non-crystalline InGaZnO4 formed by cooling at 270 kelvin per picosecond, O atom (bonded to 1 In and 2 Ga; 2.73 Å from the defect) at an O vacancy holding one H (charge +1; as H on metal; the missing O was bonded to 1 In, 1 Ga and 1 Zn; nearest metals Ga at 1.8 Å, Zn at 1.9 Å, In at 2.2 Å, Zn at 3.2 Å and Ga at 3.2 Å) by LAK on r2SCAN geometries (remark: such values missed their lab check; a learned potential made the glass) => quadrupole coupling C_Q of ¹⁷O 4.88 MHz